First-principles data

We ran r²SCAN on the CrAlB3 (010) surface (space group Cm) (8.8 Å thin film) (remark: doubtful) and found that its density of states N(E) averaged over approximately EF ± 0.2 eV is 0.348 states/eV per atom.

We ran GGA-PBEsol on the Zr2AlN MAX phase (10-10) surface (8.4 Å thin film) and found that its density of states N(E) averaged over approximately EF ± 0.2 eV is 0.710 states/eV per atom.

We ran PBE+D3(BJ) on LaTe3 (space group Cmcm) and found that its density of states N(E) averaged over approximately EF ± 0.2 eV is 0.247 states/eV per atom.

When the Hf4N3 (100) surface (space group I4/mmm) (11.3 Å thin film) is calculated with GGA-PBEsol, the density of states N(E) averaged over approximately EF ± 0.2 eV is 0.476 states/eV per atom.

We ran GGA-PBE on a (100) film of SnGe (about 11 Å thick, with Pb for the outermost Sn) and found that its density of states N(E) averaged over approximately EF ± 0.2 eV is 0.388 states/eV per atom.

When CaBi2 (space group Cmcm) is calculated with r2SCAN+rVV10 (remark: doubtful), the density of states N(E) averaged over approximately EF ± 0.2 eV is 0.370 states/eV per atom.

When the (010) surface of ZrTiSi2 (space group P21/m) (7.4 Å film) is calculated with GGA-PBEsol, the density of states N(E) averaged over approximately EF ± 0.2 eV is 0.586 states/eV per atom.

We ran GGA-PBEsol on the NiFe (10-10) surface (space group R-3m) (4.3 Å thin film) and found that its density of states N(E) averaged over approximately EF ± 0.2 eV is 1.128 states/eV per atom, its spin polarisation in the vicinity of the Fermi level is -69.37 % and its largest single-site spin moment (m_max) is 2.846 Bohr magnetons.